Computed values

SrCa6La (space group C2/m)
functional: DFT-r2SCAN
main component Vzz of the EFG tensor at Sr: 1.59 ×10²¹ V/m²
Sr quadrupolar asymmetry parameter ηQ: 0.60
absolute value of eQV_zz/h at the strontium nucleus: 11.7 MHz
maximum strontium nuclear quadrupole resonance (NQR) frequency: 1.89 MHz
main component Vzz of the EFG tensor at La: -2.81 ×10²¹ V/m²
La quadrupolar asymmetry parameter ηQ: 0.71

ordered V₃In₀.₂₅Al₀.₇₅ (space group Pmmm, no. 47)
functional: DFT-r2SCAN
main component Vzz of the EFG tensor at In: 2.08 ×10²¹ V/m²
In quadrupolar asymmetry parameter ηQ: 0.37
absolute value of eQV_zz/h at the indium nucleus: 38.9 MHz
maximum indium nuclear quadrupole resonance (NQR) frequency: 6.41 MHz

In₆Rh₅La₇Ge₃ (space group P-6, no. 174)
functional: DFT-r2SCAN
main component Vzz of the EFG tensor at Ge: 9.25 ×10²¹ V/m²
Ge quadrupolar asymmetry parameter ηQ: 0.15
absolute value of eQV_zz/h at the germanium nucleus: 43.8 MHz
maximum germanium nuclear quadrupole resonance (NQR) frequency: 7.29 MHz

ZrHf₂N (space group Pnna, no. 52)
functional: DFT-r2SCAN
main component Vzz of the EFG tensor at Hf: 16.3 ×10²¹ V/m²
Hf quadrupolar asymmetry parameter ηQ: 0.16
absolute value of eQV_zz/h at the hafnium nucleus: 1332 MHz
maximum hafnium nuclear quadrupole resonance (NQR) frequency: 285 MHz
main component Vzz of the EFG tensor at Zr: -8.98 ×10²¹ V/m²
Zr quadrupolar asymmetry parameter ηQ: 0.60